Computed values

Within HSE06 on r2SCAN geometries, a Zn atom (bonded to 4 O at 1.92 to 2.10 Å) in amorphous InGaZnO4 (defect-free, quenched sample 8) (remark: such values missed their lab check; a learned potential made the glass) is found to have a C_Q(⁶⁷Zn) of 28.7 MHz. The reaction Si-O + H2O → Si-OH + H-O of one molecule with one Si-O bond in vitreous SiO$_2$ (scission of a representative 1.63 Å bond, with 4 O around the attacked silicon and 2 Si subtending 142° at the leaving oxygen) was studied in PBE0-D3(BJ) on r2SCAN+rVV10 geometries (remark: barely checked against measurements; a learned potential made the glass; probably about 0.2 eV too low, to judge by coupled cluster on molecules), where its E$_{TS}$ (vs. free gas + empty glass) equals 1.33 eV and its E$_{act}$ with respect to the molecule's most favorable state next to the bond equals 1.71 eV.